{"compound": "hydrogenated amorphous silicon carbonitride (SiCN:H) with 39% H (modelled as Si36N22C28H54)", "system": "reaction Si-C + H2 → Si-H + H-C of one molecule with one Si-C bond, at one 1.95 Å bond picked for a low transition state, with the attacked Si bonded to 2 N and 2 C, and the leaving C to 1 H and 3 Si at angles of 85°, 108° and 122° to the bond, in the product", "method": "r²SCAN+rVV10", "remark": "the glass is a bond-switching model", "Bader charge of the attacked Si [e]": 2.93, "Bader charge of the leaving C [e]": -1.40, "Bader charge of the molecule's attacking H [e]": -0.69, "Bader charge of the transferred H [e]": 0.05}
{"compound": "SiO2 in the amorphous state", "system": "reaction Si-O + HCl → Si-Cl + H-O of one molecule with one Si-O bond, at one 1.61 Å bond picked as typical, with the attacked Si bonded to 4 O, and the leaving O to 2 Si at an angle of 158° to the bond, with the molecule beside it, before it reacts", "method": "r²SCAN+rVV10", "remark": "a learned potential made the glass", "Bader charge of the attacked Si [e]": 3.27, "Bader charge of the leaving O [e]": -1.64, "Bader charge of the molecule's Cl [e]": -0.34, "Bader charge of the transferred H [e]": 0.34}
{"compound": "organosilicate glass (SiCOH) with one methyl group to each Si (modelled as Si22C22O33H66)", "system": "reaction Si-CH3 + H2 → Si-H + CH4 of one molecule with one Si-CH3 bond, at one 1.84 Å bond picked as typical, with the attacked Si bonded to 3 O and 1 C, and the leaving C to 3 H and 1 Si at angles of 110°, 111° and 113° to the bond, with the molecule beside it, before it reacts", "method": "r²SCAN+rVV10", "remark": "the glass is a bond-switching model", "Bader charge of the attacked Si [e]": 3.15, "Bader charge of the leaving C [e]": -0.75, "Bader charge of the molecule's attacking H [e]": -0.03, "Bader charge of the transferred H [e]": 0.03}
{"compound": "non-crystalline SiOCN with 11 atom % H (represented by Si40O40N18C10H14)", "system": "reaction Si-N + H2O → Si-OH + H-N of one molecule with one Si-N bond, at one 1.76 Å bond picked as typical, with the attacked Si bonded to 2 O and 2 N, and the leaving N to 3 Si at angles of 119° and 124° to the bond, in the product", "method": "r²SCAN+rVV10", "remark": "the glass is a bond-switching model", "Bader charge of the attacked Si [e]": 3.19, "Bader charge of the leaving N [e]": -1.99, "Bader charge of the molecule's O [e]": -1.48, "Bader charge of the transferred H [e]": 0.47}
{"compound": "organosilicate glass (SiCOH) with CH2 as a quarter of its bridges (modelled as Si32C16O48H32)", "system": "reaction Si-O + HBr → Si-Br + H-O of one molecule with one Si-O bond, at one 1.6 Å bond picked as typical, with the attacked Si bonded to 4 O, and the leaving O to 2 Si at an angle of 158° to the bond, with the molecule beside it, before it reacts", "method": "r²SCAN+rVV10", "remark": "the glass is a bond-switching model", "Bader charge of the attacked Si [e]": 3.27, "Bader charge of the leaving O [e]": -1.64, "Bader charge of the molecule's Br [e]": -0.15, "Bader charge of the transferred H [e]": 0.17}
{"compound": "low-k organosilicate glass (SiCOH) with a 2:3 CH3:Si ratio (Si27C18O45H54 supercell)", "system": "reaction Si-CH3 + HCl → Si-Cl + CH4 of one molecule with one Si-CH3 bond, at one 1.84 Å bond picked for a low transition state, with the attacked Si bonded to 3 O and 1 C, and the leaving C to 3 H and 1 Si at angles of 109°, 112° and 112° to the bond, at the transition state", "method": "r²SCAN+rVV10", "remark": "the glass is a bond-switching model", "Bader charge of the attacked Si [e]": 3.17, "Bader charge of the leaving C [e]": -0.36, "Bader charge of the molecule's Cl [e]": -0.74, "Bader charge of the transferred H [e]": 0.00}
{"compound": "Si30C10O55H30 model of organosilicate glass (SiCOH) with a methyl-to-silicon ratio of 1:3", "system": "reaction Si-CH3 + NH3 → Si-NH2 + CH4 of one molecule with one Si-CH3 bond, at one 1.83 Å bond picked for a low transition state, with the attacked Si bonded to 3 O and 1 C, and the leaving C to 3 H and 1 Si at angles of 110°, 111° and 112° to the bond, before the molecule comes", "method": "r²SCAN+rVV10", "remark": "the glass is a bond-switching model", "Bader charge of the attacked Si [e]": 3.15, "Bader charge of the leaving C [e]": -0.73}
{"compound": "hydrogenated amorphous silicon carbide (a-SiC:H, 42 at.% H, Si40C44H60 cell)", "system": "reaction Si-H + H2O → Si-OH + H2 of one molecule with one Si-H bond, at one 1.48 Å bond picked as typical, with the attacked Si bonded to H at 1.48, C at 1.85, C at 1.87 and C at 1.89 Å, and the leaving H to 1 Si, at the transition state", "method": "r²SCAN+rVV10", "remark": "the glass is a bond-switching model", "Bader charge of the attacked Si [e]": 2.83, "Bader charge of the leaving H [e]": -0.64, "Bader charge of the molecule's O [e]": -1.35, "Bader charge of the transferred H [e]": 0.56}